Computed values

An O atom (bonded to 1 In and 2 Ga at 1.86 to 2.13 Å) in a-InGaZnO$_{4}$ at a low density of 4.75 g/cm³ (defect-free, quenched sample 3) was studied in r2SCAN with semicore states (remark: such values missed their lab check; a learned potential made the glass), where its NQCC C_Q for ¹⁷O equals 5.94 MHz.